Simulation summary

With a mean-field microkinetic model on rev-vdW-DF2 (worse than guessing on published processes), we obtain for thermal Ir ALD on Ir(211) with CpIr(C2H4)2 as the precursor, O$_{3}$ as the first co-reactant and H$_{2}$ as the second (doses: 10 Pa for 2 s then 100 Pa for 10 s then 100 Pa for 10 s, with 5 s purges) (remark: this model missed its lab check; every site acts as a step edge in the model; the precursor already loosens a ligand as it lands; the model has no sink for the precursor's carbon, so any that stays limits growth; etching; that may be false, as this functional puts deposition too far uphill; the outcome rests on a by-product's vapour pressure, which is very unsure; etching may be this functional's error) a net Ir GPC at 400 °C of -3.3 atoms/nm².